{"compound": "Be₁₅SiB₂C₆", "space_group": "P4̄m2", "method": "G0W0@r2SCAN", "calculated minimum direct gap minus fundamental gap from G0W0, excluding exciton binding [eV]": 0.07}